compound  case  theory  remark  net charge on C from ground-state IAO population analysis [e]
SiO2 on 4H-SiC(11-20)  C atom (bonded to 2 C at 1.64 to 1.65 Å and 1 Si at 1.82 Å; 0.7 Å from the defect's centre; 1.2 Å into the 4H-SiC from the interface) at a Si vacancy (charge -2; 0.7 Å into the 4H-SiC from the interface) in a stack  HSE  one small model of the interface; atoms move off their sites; not converged with the cell's size  -0.47